Calculated properties

r2SCAN+rVV10 gives Pd(001) on ZrSiO4(101) (zircon structure) (remark: this method failed a lab check: a work of adhesion's change between two substrates) a work of separation of 1.48 J/m², a work of adhesion (at most twice the metal's surface energy) of 1.48 J/m² and a contact angle of 107 degrees.
r2SCAN+rVV10 gives tetragonal Ta3B2(111) deposited on chalcopyrite CuBS2(110) (remark: this method failed a lab check: work of separation) a work of separation of 2.28 J/m².
r2SCAN+rVV10 gives Ag(111) on Ta-ended TaN(10−11) (tungsten carbide structure) a work of separation of 2.95 J/m², a work of adhesion (at most twice the metal's surface energy) of 2.48 J/m², a contact angle of 0 degrees and a spacing of 2.46 Å.
r2SCAN+rVV10 gives monoclinic hafnium triselenide (001) deposited on tetragonal tin dioxide (100) a work of separation of 0.264 J/m², a shortest distance across of 3.13 Å and an interface dipole of -0.512 eV.
r2SCAN+rVV10 gives cubic zinc selenide (110) deposited on orthorhombic strontium zinc oxide (001) a work of separation of 1.35 J/m², a shortest distance across of 1.96 Å and an interface dipole of 1.36 eV.
r2SCAN+rVV10 gives MAX-phase Ti2AlN(0001) deposited on fluorite-type PtIn2(111) a work of separation of 3.19 J/m², a shortest distance across of 2.71 Å and a contact potential of 0.589 eV.
r2SCAN+rVV10 gives cubic tantalum carbide (100) deposited on tetragonal HfSiS(001) a work of separation of 0.776 J/m², a shortest distance across of 2.93 Å and a contact potential of -1.13 eV.
r2SCAN+rVV10 predicts that monoclinic CaGa4O7(100) deposited on monoclinic gallium oxide (100) has a work of separation of 1.45 J/m², a shortest distance across of 1.92 Å and an interface dipole of 0.868 eV.
r2SCAN+rVV10 gives face-centered cubic silver(111) deposited on hexagonal Nb3Se4(10-10), fit 2 a work of separation of 1.22 J/m², a shortest distance across of 2.73 Å and a contact potential of 0.912 eV.
r2SCAN+rVV10 predicts that rhombohedral potassium bromate (11-20) deposited on tetragonal Ba2OTe(001) has a work of separation of 0.350 J/m², a shortest distance across of 2.86 Å and an interface dipole of -0.118 eV.
r2SCAN+rVV10 gives P63/mmc Mg(10-11) on R-3m RbLaS2(10-14) (remark: this method failed a lab check: work of separation) a work of separation of 0.474 J/m².
r2SCAN+rVV10 predicts that cubic Laves phase YPt2(111) deposited on tetragonal CoPt(101) has a work of separation of 3.69 J/m², a shortest distance across of 2.72 Å and a contact potential of -1.34 eV.
r2SCAN+rVV10 gives monoclinic tantalum triselenide (001) deposited on cubic titanium nitride (100) a work of separation of 0.968 J/m², a shortest distance across of 2.62 Å and a contact potential of 2.86 eV.
r2SCAN+rVV10 gives Pm-3m ScPt3(111) on Fm-3m CaF2(111), fit 3 (remark: this method failed a lab check: work of separation) a work of separation of 0.819 J/m².
r2SCAN+rVV10 predicts that α-Ta(110) deposited on bcc vanadium(110), fit 2 has a work of separation of 5.13 J/m², a shortest distance across of 2.53 Å and a contact potential of 0.0220 eV.
r2SCAN+rVV10 gives trigonal BaMg2Sb2(0001) deposited on hexagonal molybdenum ditelluride (0001) a work of separation of 0.380 J/m², a shortest distance across of 3.16 Å and an interface dipole of -0.103 eV.
r2SCAN+rVV10 predicts that body-centered tetragonal indium(001) deposited on cubic zirconium dodecaboride (100) has a work of separation of 2.09 J/m², a shortest distance across of 2.36 Å and a contact potential of -0.846 eV.
r2SCAN+rVV10 gives P6/mmm YB2(10-11) on I4/mcm CuAl2(110) a work of separation of 2.48 J/m², a shortest distance across of 2.18 Å and a contact potential of -1.18 eV.
r2SCAN+rVV10 gives bcc sodium(110) deposited on β-Mo2N(101), fit 3 a work of separation of 1.37 J/m², a shortest distance across of 2.31 Å and a contact potential of -1.01 eV.
r2SCAN+rVV10 predicts that antimony(0001)/N-ended tungsten carbide-type tantalum nitride (0001) has a work of separation of 0.950 J/m², a work of adhesion (at most twice the metal's surface energy) of 0.601 J/m², a contact angle of 0 degrees and a spacing of 1.75 Å.
r2SCAN+rVV10 predicts that cubic LaRu2(111) deposited on β-Mg2V2O7(001) (remark: this method failed a lab check: work of separation) has a work of separation of 1.46 J/m².
r2SCAN+rVV10 gives BL Bi2Te3 (remark: this method failed a lab check: work of separation) a work of separation of 0.300 J/m².
r2SCAN+rVV10 gives rhombohedral Sr3P2O8(01-12) deposited on rhombohedral lanthanum aluminate (10-14), fit 3 a work of separation of 1.52 J/m², a shortest distance across of 2.44 Å and an interface dipole of -0.732 eV.
r2SCAN+rVV10 gives P42/nmc ZrO2(001) on P42/mnm MnF2(100), fit 2 a work of separation of 1.28 J/m², a shortest distance across of 1.98 Å and an interface dipole of 0.0517 eV.